SevenNet-l3i5 (machine-learned potential) run on ordered Ta0.5Nb0.5P (Imm2, #44), biaxial ε_∥ = -1.6%, (001) plane finished: lowest optical-branch frequency at the BZ center (negative for an imaginary mode) = 130.5 cm⁻¹
PBE+D3(BJ) run on 3R-MoS2 (R3m) finished: lowest optical-branch frequency at the BZ center (negative for an imaginary mode) = 286.4 cm⁻¹
PBE+D3(BJ) run on NbTiS4 (P-6m2, #187) finished: near-Fermi-level density of states (DOS, window half-width ≈ 0.2 eV) = 0.526 states/eV per atom
DFT-PBE run on ordered BeSe0.75S0.25 (P-43m, #215), biaxial ε_∥ = -2%, (111) plane finished: volume per atom = 16.1 Å3/atom